First-principles data

SrZrO$_{3}$ (perovskite, 8 f.u. cell, 1 Si in place of Zr), R$\bar{3}$, stress-free by r2SCAN+rVV10 (remark: not checked against measurements) -> average Sr bond length 2.696 angstrom, length of the shortest bond to any strontium atom 2.484 angstrom, effective coordination number of Sr 8.7, Δr$_{max}$(Sr) from the ideal site 0.16 angstrom, average Zr bond length 2.084 angstrom, length of the shortest bond to any zirconium atom 2.051 angstrom